First-principles data

Compound; System; Functional; Remark; Result
a parallel bilayer of H-MoTe2 in AbA AbA stacking; at +1% biaxial strain, sites lettered from the bottom, anions in capitals; HSE06-D3(BJ) on r²SCAN+rVV10 geometries; "not checked against measurements; sensitive to the layer spacing, which this method didn't relax"; energy difference ΔE with respect to the AbA BcB stacking order 187.55 meV per unit cell
a bilayer of H-WSTe (Te-W-S from the bottom) on MoSe2 in AbA CaC stacking; sites lettered from the bottom, anions in capitals, strained to a common lattice; r²SCAN+rVV10; not checked against measurements; "energy difference ΔE with respect to the AbA BcB stacking order -8.06 meV per unit cell; vertical distance between the nearest atomic planes of adjacent layers 3.448 angstrom; out-of-plane potential difference (top minus bottom, in vacuum) -1286.1 mV; interlayer shear mode (SM) frequency for rigid layers 15.5 1/cm; rigid-layer breathing mode frequency 26.2 1/cm; electron transfer from the bottom layer to the top layer -6.05 ×10¹² cm⁻²"
a bilayer of WSSe (S-W-Se from the bottom) on MoSe2 in AbA CaC stacking; sites lettered from the bottom, anions in capitals, strained to a common lattice; DFT-LDA; not checked against measurements; "energy difference ΔE with respect to the AbA BcB stacking order 7.71 meV per unit cell; vertical distance between the nearest atomic planes of adjacent layers 2.996 angstrom; out-of-plane potential difference (top minus bottom, in vacuum) 705.8 mV; interlayer shear mode (SM) frequency for rigid layers 17.9 1/cm; rigid-layer breathing mode frequency 29.0 1/cm"
parallel-stacked bilayer MoS2 in AbA AbA registry; biaxial strain ε = -1%, site order: bottom to top, uppercase = anion; r²SCAN+rVV10; not checked against measurements; "energy difference ΔE with respect to the AbA BcB stacking order 65.91 meV per unit cell; vertical distance between the nearest atomic planes of adjacent layers 3.716 angstrom"